First-principles data

formula	space group	functional	lowest optical phonon frequency at Γ (imaginary shown as negative) [cm⁻¹]
CrInNa2O4	C2/m	MACE-MPA-0 (machine-learned potential)	146.0